DFT results

| Crystal | Symmetry | Case | Method | Remark | Result |
|---|---|---|---|---|---|
| cubic Ba2ZrSnO6 | Fm-3m, #225 | at 8 GPa | MACE-MPA-0 (machine-learned potential) | - | cell volume per atom 14 Å³/atom |
| lacunar spinel Mo4AlS8 | F-43m, #216 | - | GGA-PBEsol | - | magnetic moment per atom 0.0 μB per atom |
| Mo2SSe3 | - | sheet, +3.2% uniaxial strain along a shortest lattice vector, other dimensions held | GGA-PBE | - | energy difference ΔE with respect to the unstrained lattice 10.27 meV/atom; uniaxial stress as force per unit width (positive for tension) 3.220 N/m |
| WMoSe2Te2 | P-6m2 | - | SevenNet-0+D3(BJ) (machine-learned potential) | without LO-TO splitting | highest phonon wavenumber at q = 0 (without LO–TO splitting) 339 cm^-1 |